| formula | space group | system | theory | remark | result |
|---|---|---|---|---|---|
| surface-bound CO on the (0001) facet of ruthenium | - | 1.02 nm² cell | rev-vdW-DF2 | - | surface work function at 7.9 adsorbates/nm² 6.34 eV; mean atoms-in-molecules (Bader) net charge per adsorbate at 7.9 per square nanometre -0.21 e; surface work function at 9.8 adsorbates/nm² 6.91 eV; mean atoms-in-molecules (Bader) net charge per adsorbate at 9.8 per square nanometre -0.28 e; surface work function at 11.8 adsorbates/nm² 7.05 eV; mean atoms-in-molecules (Bader) net charge per adsorbate at 11.8 per square nanometre -0.26 e |
| an adlayer of atomic Mo on Si-terminated tetragonal MoSi2(112) | - | 1.24 nm² cell | rev-vdW-DF2 | the surface itself rearranges; lies above a mixture of thinner and denser layers in rev-vdW-DF2; may be far too high, as forms that rebuild the surface were set aside | surface work function at 14.5 adsorbates/nm² 4.26 eV; mean atoms-in-molecules (Bader) net charge per adsorbate at 14.5 per square nanometre 0.07 e |
| an adlayer of atomic F on Si-terminated Mo3Si(110) | - | 1.35 nm² cell | rev-vdW-DF2 | the surface itself rearranges | surface work function at 8.9 adsorbates/nm² 6.55 eV; mean atoms-in-molecules (Bader) net charge per adsorbate at 8.9 per square nanometre -0.82 e; surface work function at 11.8 adsorbates/nm² 6.38 eV; mean atoms-in-molecules (Bader) net charge per adsorbate at 11.8 per square nanometre -0.82 e; surface work function at 14.8 adsorbates/nm² 6.29 eV; mean atoms-in-molecules (Bader) net charge per adsorbate at 14.8 per square nanometre -0.83 e |
| Al3Sc | Pm-3m | free-standing 0.65 nm diameter [100] nanowire, 8 atoms per repeat, as Al6Sc2 | DFT (r2SCAN) | this method missed its lab check on elements' work functions | WF 3.74 eV |
| pseudomorphic Mo on Pd(110) | - | 3 monolayers | r2SCAN+rVV10 | the slab's magnetism may be an artefact | workfunction 4.22 eV; shortest distance between the first layer and substrate Pd atoms 2.71 Å; q_Bader per atom (first layer) 0.54 e; absolute Hirshfeld spin moment per atom of the top layer 0.01 μ_B; d-band centre of the outermost atomic layer, referenced to the Fermi energy -0.12 eV |
| an adlayer of NH3 on Ni(111) | - | 0.85 nm² cell | rev-vdW-DF2 | at best metastable in rev-vdW-DF2 | surface work function at 7.1 adsorbates/nm² 2.52 eV; mean atoms-in-molecules (Bader) net charge per adsorbate at 7.1 per square nanometre -0.03 e |
| initially bare NiSi(010), in the setting Pnma, whose b is the shortest axis, after adsorbing 3.5 F per nm² | - | 1.13 nm² cell | r2SCAN+rVV10 | the starting surface has a lower form | surface work function 5.54 eV; shift in work function (ΔΦ) caused by the surface modification 0.76 eV |
| cubic AlMo3 | Pm-3n | isolated [100] nanowire with a diameter of 0.79 nm, made, 16 atoms per repeat, as Al4Mo12 | DFT (r2SCAN) | this method missed its lab check on elements' work functions; magnetic here, unlike the bulk, perhaps spuriously | WF 4.19 eV |
| pseudomorphic iron on niobium (110) | - | 1 monolayer | r2SCAN+rVV10 | - | workfunction 3.97 eV; shortest distance between the first layer and substrate Nb atoms 2.54 Å; q_Bader per atom (first layer) -0.25 e; absolute Hirshfeld spin moment per atom of the top layer 2.80 μ_B; d-band centre of the outermost atomic layer, referenced to the Fermi energy -1.10 eV |
| acetylacetonate adsorbed on Cu(111) | - | 1.41 nm² cell, acac: acetylacetonate | rev-vdW-DF2 | - | surface work function at 2.8 adsorbates/nm² 3.45 eV; mean atoms-in-molecules (Bader) net charge per adsorbate at 2.8 per square nanometre -0.72 e; surface work function at 3.5 adsorbates/nm² 3.08 eV; mean atoms-in-molecules (Bader) net charge per adsorbate at 3.5 per square nanometre -0.73 e; surface work function at 4.3 adsorbates/nm² 3.72 eV; mean atoms-in-molecules (Bader) net charge per adsorbate at 4.3 per square nanometre -0.69 e |
| adlayer of WCp on Si-terminated tetragonal WSi2(112) | - | 1.24 nm² cell | rev-vdW-DF2 | at best metastable in rev-vdW-DF2; a forced packing, past saturation | surface work function at 4.8 adsorbates/nm² 3.66 eV; mean atoms-in-molecules (Bader) net charge per adsorbate at 4.8 per square nanometre 0.02 e |
| B adlayer on the Mo(111) surface | - | 1.2 nm² cell | rev-vdW-DF2 | the surface itself rearranges | surface work function at 14.1 adsorbates/nm² 5.24 eV; mean atoms-in-molecules (Bader) net charge per adsorbate at 14.1 per square nanometre -0.56 e |
| cubic AlCo | Pm-3m | isolated 0.8 nm thick (110) slab, 4 atomic layers, with 8.9 Cl atoms/nm² adsorbed in an ordered layer on the top face | r2SCAN on rescaled PBEsol geometries | this method missed its lab check on elements' work functions | average work function of the top and bottom surfaces 4.97 eV |
| NH3* adlayer on HfSi(210) (Si termination, b < c < a) | - | 1.07 nm² cell | rev-vdW-DF2 | - | surface work function at 3.7 adsorbates/nm² 2.16 eV; mean atoms-in-molecules (Bader) net charge per adsorbate at 3.7 per square nanometre -0.02 e; surface work function at 4.7 adsorbates/nm² 2.10 eV; mean atoms-in-molecules (Bader) net charge per adsorbate at 4.7 per square nanometre -0.05 e; surface work function at 5.6 adsorbates/nm² 2.10 eV; mean atoms-in-molecules (Bader) net charge per adsorbate at 5.6 per square nanometre -0.07 e |
| adlayer of atomic O on Ni-terminated δ-Ni2Si(100) (axes b < a < c) | - | 1.05 nm² cell | rev-vdW-DF2 | the surface itself rearranges | surface work function at 7.6 adsorbates/nm² 6.02 eV; mean atoms-in-molecules (Bader) net charge per adsorbate at 7.6 per square nanometre -1.31 e; surface work function at 9.6 adsorbates/nm² 6.27 eV; mean atoms-in-molecules (Bader) net charge per adsorbate at 9.6 per square nanometre -1.35 e |
| CoSi2 | Fm-3m | free-standing 1.12 nm thick (111) film, 11 atomic layers, both faces Si-terminated and cut 1.53 Å above the next Si layer | PBEsol on rescaled r2SCAN geometries | this method missed its lab check on elements' work functions | WF 5.58 eV |